{"formula": "cubic indium phosphide", "sg": "F-43m", "case": "P-site C adjacent to P-site C", "xc": "HSE06 hybrid DFT", "(2+/2−) charge transition level above the VBM [eV]": 0.81, "(2+/2−) charge transition level below the CBM [eV]": 0.54}
{"formula": "CaMg(AsO4)F", "sg": "C2/c", "case": "O vacancy, site 8f at 0.18 0.44 0.92", "xc": "HSE06 hybrid DFT", "remark": "further charges may be stable", "(2+/0) charge transition level above the VBM [eV]": 2.82, "(2+/0) charge transition level below the CBM [eV]": 3.49}